crystal  space group  theory  mean ε2 over 800–2500 nm (interband only, no Drude term)
Nb<sub>2</sub>VAuN  P4/mmm  r2SCAN  29
TiTaCo<sub>2</sub>  P4/mmm  r2SCAN  25
Y3NiAl3Si2  P-62m  r2SCAN  17
SrMg<sub>4</sub>Ge<sub>2</sub>  P4<sub>2</sub>/mnm  r2SCAN  23
Ti<sub>6</sub>TaNb<sub>2</sub>  Ibam  r2SCAN  48
Zr2GaGe3  Amm2  r2SCAN  28
HfSi<sub>2</sub>  Fddd  r2SCAN  21
ZrRh<sub>5</sub>Ga<sub>4</sub>  P4/mmm  r2SCAN  27